First-principles data

The Zn–Ga complex (ZnGa–GaAs) in zinc-blende gallium monoarsenide (charge 0, spin 1/2, about Cs symmetry, nucleus: As with 4 Ga at 2.45 to 2.46 Å, 8.03 Å from the atom with the most spin, mean of 2 alike) was studied in hybrid DFT (HSE06) (remark: probably depends on the cell's size; the isotropic part lacks core polarization; in a test radical the isotropic part was over 25% off the all-electron value), where its ⁷⁵As A-tensor principal value closest to zero equals -0.32 MHz, its ⁷⁵As A-tensor principal value (second largest in magnitude) equals -0.72 MHz and its ⁷⁵As hyperfine principal component A_zz (largest in magnitude) equals 24.7 MHz.
The Be–As complex (BeGa–AsN) in wurtzite gallium mononitride (charge 0, spin 1/2, about Cs symmetry, nucleus: As with 1 Be at 2.28 Å and 3 Ga at 2.29 to 2.30 Å, part of the defect and with the most spin) was studied in hybrid DFT (HSE06) (remark: the isotropic part lacks core polarization; in a test radical the isotropic part was over 25% off the all-electron value), where its ⁷⁵As A-tensor principal value closest to zero equals 5.87 MHz, its ⁷⁵As A-tensor principal value (second largest in magnitude) equals 6.18 MHz and its ⁷⁵As hyperfine principal component A_zz (largest in magnitude) equals 597 MHz.